Calculated properties

amorphous In-Ga oxide (In:Ga = 2:1), O atom (bonded to 1 In and 3 Ga; to 3 Ga without the defect; 3.64 Å from the defect) at an O vacancy holding one H (charge -1; as H on metal; the missing O was bonded to 2 In and 2 Ga; nearest metals In at 1.6 Å, In at 2.0 Å, Ga at 2.2 Å, Ga at 3.0 Å and Ga at 3.3 Å); LAK on r2SCAN geometries (remark: such values missed their lab check; a learned potential made the glass; it may ionize in a larger cell; metals trap two of the electrons, and in HSE06 such forms are almost never as stable as charge +1; includes a lasting rearrangement of the glass); C_Q(¹⁷O) -3.22 MHz
amorphous In-Zn-O with In:Zn = 1:3, O atom (bonded to 2 In and 2 Zn at 1.93 to 2.44 Å), defect-free, quenched sample 6; r²SCAN (remark: such values missed their lab check; a learned potential made the glass); C_Q(¹⁷O) 3.58 MHz; electric field gradient asymmetry parameter 0.59
amorphous phase of In-Ga-Zn-O with 1:3:6 cation stoichiometry, O atom (bonded to 2 Ga and 2 Zn; 3.00 Å from the defect) at an O vacancy holding one H (charge -1; as H on metal; the missing O was bonded to 1 In, 1 Ga and 2 Zn; nearest metals Zn at 1.9 Å, Zn at 2.0 Å, Ga at 2.0 Å, In at 2.2 Å and Zn at 2.8 Å); LAK on r2SCAN geometries (remark: such values missed their lab check; a learned potential made the glass; it may ionize in a larger cell; metals trap two of the electrons, and in HSE06 such forms are almost never as stable as charge +1); C_Q(¹⁷O) 3.68 MHz
amorphous Ga-Zn-O with Ga:Zn = 5:1, O atom (bonded to 2 Ga and 1 Zn; 2.27 Å from the defect) at an O vacancy holding one H (charge +1; as H on metal; the missing O was bonded to 3 Ga; nearest metals Ga at 1.8 Å, Ga at 1.8 Å, Ga at 2.0 Å, Zn at 2.9 Å and Ga at 3.0 Å); r²SCAN (remark: such values missed their lab check; a learned potential made the glass); C_Q(¹⁷O) 4.95 MHz; electric field gradient asymmetry parameter 0.68
amorphous phase of In-Ga-Zn-O with 3:2:1 cation stoichiometry, O atom (bonded to 2 In and 1 Ga; 3.04 Å from the defect) at an O vacancy holding two H (charge 0; as two H on metals; the missing O was bonded to 2 In and 1 Ga; nearest metals Ga at 2.0 Å, In at 2.0 Å, In at 2.2 Å, Ga at 3.2 Å and Ga at 3.4 Å); LAK on r2SCAN geometries (remark: such values missed their lab check; a learned potential made the glass); C_Q(¹⁷O) 4.13 MHz
amorphous phase of In-Ga-Zn-O with 5:1:3 cation stoichiometry, O atom (bonded to 4 In at 2.07 to 2.47 Å), defect-free, quenched sample 6; r²SCAN (remark: such values missed their lab check; a learned potential made the glass); C_Q(¹⁷O) -3.55 MHz; electric field gradient asymmetry parameter 0.82
amorphous In-Ga-Zn oxide (In:Ga:Zn = 4:1:1), O atom (bonded to 3 In and 1 Zn; 2.83 Å from the defect) at interstitial H (charge -1; as a hydroxyl; nearest metals In at 2.5 Å, In at 2.5 Å, Zn at 2.5 Å, In at 2.8 Å and In at 3.0 Å); r²SCAN (remark: such values missed their lab check; a learned potential made the glass; metals trap two of the electrons, and in HSE06 such forms are almost never as stable as charge +1; includes a lasting rearrangement of the glass); C_Q(¹⁷O) 3.50 MHz; electric field gradient asymmetry parameter 0.42
amorphous InGaZnO4 of low density (5.24 g/cm³), O atom (bonded to 1 Ga and 3 Zn; 3.52 Å from the defect) at an O vacancy with one H 3.7 Å away (charge -1; as H on metal; the missing O was bonded to 1 In and 2 Zn; the metals nearest to the vacant site are In at 1.7 Å, Zn at 1.8 Å, Zn at 1.9 Å, Zn at 2.5 Å and Zn at 3.2 Å); r²SCAN (remark: such values missed their lab check; a learned potential made the glass; metals trap two of the electrons, and in HSE06 such forms are almost never as stable as charge +1); C_Q(¹⁷O) -3.04 MHz; electric field gradient asymmetry parameter 0.89
amorphous phase of In-Ga-Zn-O with 2:3:1 cation stoichiometry, O atom (bonded to 1 In and 2 Ga at 1.88 to 2.19 Å), defect-free, quenched sample 4; r²SCAN (remark: such values missed their lab check; a learned potential made the glass); C_Q(¹⁷O) 6.12 MHz; electric field gradient asymmetry parameter 0.35
amorphous phase of In-Ga-Zn-O with 2:1:1 cation stoichiometry, O atom (bonded to 3 In and 1 Zn at 1.98 to 2.28 Å), defect-free, quenched sample 8; r²SCAN (remark: such values missed their lab check; a learned potential made the glass); C_Q(¹⁷O) 1.72 MHz; electric field gradient asymmetry parameter 0.56
amorphous In-Ga-Zn oxide (In:Ga:Zn = 2:1:3), O atom (bonded to 1 In, 1 Ga and 1 Zn; 3.98 Å from the defect) at interstitial H (charge +1; as a hydroxyl; nearest metals Zn at 2.4 Å, In at 2.7 Å, In at 2.7 Å, Zn at 2.9 Å and Zn at 3.0 Å); HSE06 on r2SCAN geometries (remark: such values missed their lab check; a learned potential made the glass); C_Q(¹⁷O) 4.90 MHz
amorphous phase of In-Ga-Zn-O with 1:4:1 cation stoichiometry, O atom (bonded to 1 In and 2 Ga; to 2 In and 2 Ga without the defect; 3.40 Å from the defect) at an O vacancy (charge +2; the missing O was bonded to 3 Ga; nearest metals Ga at 2.4 Å, Ga at 2.7 Å, Ga at 2.9 Å, Ga at 3.3 Å and Ga at 3.5 Å); LAK on r2SCAN geometries (remark: such values missed their lab check; a learned potential made the glass); C_Q(¹⁷O) 4.29 MHz
amorphous phase of In-Ga-Zn-O with 10:1:1 cation stoichiometry, O atom (bonded to 3 In and 1 Zn; 3.27 Å from the defect) at an O vacancy holding two H (charge +2; as one H on metal and a hydroxyl; the missing O was bonded to 2 Ga and 1 Zn; nearest metals Ga at 1.8 Å, Zn at 1.9 Å, Ga at 2.8 Å, Ga at 3.2 Å and In at 3.5 Å); HSE06 on r2SCAN geometries (remark: such values missed their lab check; a learned potential made the glass); C_Q(¹⁷O) 1.76 MHz
amorphous Ga-Zn-O with Ga:Zn = 2:1, O atom (bonded to 2 Ga and 1 Zn; 2.79 Å from the defect) at an O vacancy holding one H (charge -1; as H on metal; the missing O was bonded to 2 Ga and 2 Zn; nearest metals Ga at 1.6 Å, Ga at 2.1 Å, Zn at 2.4 Å, Zn at 3.3 Å and Zn at 3.4 Å); HSE06 on r2SCAN geometries (remark: such values missed their lab check; a learned potential made the glass; metals trap two of the electrons; includes a lasting rearrangement of the glass); C_Q(¹⁷O) 5.11 MHz
amorphous In-Ga oxide (In:Ga = 3:1), O atom (bonded to 3 In and 1 Ga at 1.90 to 2.34 Å), defect-free, quenched sample 8; HSE06 on r2SCAN geometries (remark: such values missed their lab check; a learned potential made the glass); C_Q(¹⁷O) -2.78 MHz
amorphous In-Zn-O with In:Zn = 2:1, O atom (bonded to 4 In; 3.34 Å from the defect) at interstitial H (charge -1; as a hydroxyl; nearest metals Zn at 2.4 Å, In at 2.8 Å, In at 2.9 Å, In at 3.0 Å and In at 3.1 Å); LAK on r2SCAN geometries (remark: such values missed their lab check; a learned potential made the glass; metals trap two of the electrons, and in HSE06 such forms are almost never as stable as charge +1); C_Q(¹⁷O) 1.12 MHz